First-principles data

r²SCAN predicts that hexagonal CaAu6Zn2 (P6/mmm) has a bandwidth of hyperbolic dispersion of 0.00 eV and an interband ε2 averaged over 800–2500 nm of 19.
HSE predicts that monoclinic IrVSe4 (Cm) has a theoretical smallest direct gap of 0.65 eV, a theoretical Eg^SOC of 0.49 eV and a theoretical Eg^dir (with SOC) of 0.60 eV.
r²SCAN predicts that tetragonal Zr3Fe2Ir (P4/mmm) has an electronic DOS at the Fermi energy of 0.61 per eV per atom.
r²SCAN predicts that Ca2PdAu3Al4 (P-4m2) has a wavelength of the reflectance dip of 550 nm and a reflectivity at the dip of 61 %.